Calculated properties

compound, symmetry, case, functional, result
LaAlO3, No. 140, "(1 0 0) surface plane, film thickness 8.1 Å", DFT (LDA), EA 2.81 eV
CdAl2HfO6, No. 164, "(11-20) surface plane, film thickness 5.1 Å", HSE06@PBE, calculated E_g^dir 4.024 eV